Calculated properties

* trigonal AlSiO3 (P-31m): PBEsol (remark: without LO-TO splitting) highest zone-center phonon frequency 906 cm⁻¹
* tetragonal Sn2Rh (I4/mcm), (1 0 1) surface, 8.5-Å-thick slab: PBEsol surface energy 0.98 J/m²
* HP-Bi2O3 (P31c), palladium substitutional on bismuth (Pd_Bi) (5-fold site), with 12.5% palladium: PBEsol+DMFT largest lasting moment of a d shell in the paramagnet 0.770 μB, largest instantaneous moment of a d shell 1.198 μB
* monoclinic Au2Pd3Cr (P2/m), titanium substitutional on chromium (Ti_Cr), 1-in-4 replacement: r²SCAN density of states within about 0.4 eV of the Fermi level 0.659 states/eV per atom, spin polarisation near the Fermi level 8.20 %, net spin moment of the cell 3.65 μB, largest spin moment on one atom 3.668 μB